DFT results

Formula	Symmetry	System	Theory	Remark	Result
Al3Ni	Pnma	Ni on Al's site paired with one Al vacancy	DFT-PBEsol	the same calculation in r2SCAN missed its lab check on diffusion in compounds; its lowest form is Ni vacancy plus 2 × Ni on Al's site; a lower path may exist	migration barrier (along a) 1.11 eV; activation energy of diffusion, formation plus migration (along a, stoichiometric crystal at 300 °C) 3.45 eV; migration barrier counted from the lowest metastable state on its path (along a) 0.86 eV; migration barrier (along b) 1.24 eV; activation energy of diffusion, formation plus migration (along b, stoichiometric crystal at 300 °C) 3.58 eV; migration barrier counted from the lowest metastable state on its path (along b) 1.07 eV
diffusion of the Si self-interstitial along the coincidence interface of tetragonal MoSi2(110) with bcc Ta(110)	-	matched at 3:7 surface cells, rotated by 24.7°, Ta strained by 1.4% and -3.1%	DFT (r2SCAN)	this method missed its lab check; an idealized interface	migration barrier (along [-111]) 1.06 eV; migration barrier (in the plane, perpendicular to [-111]) 1.06 eV; migration barrier in the easiest direction minus the bulk's 0.64 eV; migration barrier in the easiest direction minus the bulk's, plus the segregation energy -3.23 eV